Calculated properties

| Crystal | Symmetry | Case | Functional | Density of states within about 0.2 eV of the Fermi level [states/eV per atom] |
|---|---|---|---|---|
| Sc6FeAg2 | No. 38 | +0.8% (010) biaxial strain | LDA | 1.605 |